ordered In0.6Ga0.4Sb (C2, #5) by r2SCAN+rVV10 (remark: without spin-orbit coupling) => computed band gap 0.21 eV
ordered In0.875Ga0.125P (F-43m, #216) by r2SCAN+rVV10 => formation energy -0.36 eV per atom